We ran revTPSS on cubic Sr-Pd-Ag compound SrPd4Ag (No. 216) and found that its density of states within about 0.2 eV of the Fermi energy is 0.651 states/eV per atom.
When Nb2Ta (C2/m) is calculated with r2SCAN+SOC, the density of states within about 0.2 eV of the Fermi energy is 1.390 states/eV per atom and the mean Fermi speed is 4.674 10⁵ m/s.
We ran hybrid DFT (HSE06) on TiNi4 (I4/m) and found that its density of states within about 0.2 eV of the Fermi energy is 0.774 states/eV per atom, its GH is 62.32 GPa, its isotropic Young's modulus in the Voigt–Reuss–Hill (VRH) scheme is 169.7 GPa, its c11 is 276.5 GPa, its c12 is 153.6 GPa and its c13 is 182.6 GPa.
We ran optB88-vdW on tetragonal NbRu4Zn2Ge (niobium ruthenium zinc germanide) (No. 123) and found that its density of states within about 0.2 eV of the Fermi energy is 0.809 states/eV per atom.